Calculated properties

DFT-r2SCAN gives Cd3In2GaP3Se3 (space group Cm, monoclinic) (-0.8% equibiaxial strain in (010)) a lowest zone-center optical phonon frequency (negative if imaginary) of 43.94 cm⁻¹.
DFT-PBEsol gives Ca2RuPtO6 (space group C2/m) an E_f of -1.81 eV atom⁻¹.
HSE06+D3(BJ) gives Zr2SSe2Te (space group Pm, monoclinic) an atomic volume of 24.6 Å^3/atom.
mBEEF gives Ga2Al4AsSb5 (space group P3m1) an E_f of -0.30 eV atom⁻¹.